{"compound": "rock-salt CdTe", "space_group": "Fm-3m", "system": "on the lattice of HgTe", "method": "PBE", "mean distance to the nearest neighbour [Å]": 3.072, "mean distance from the Cd site to its 6 nearest neighbours [Å]": 3.072}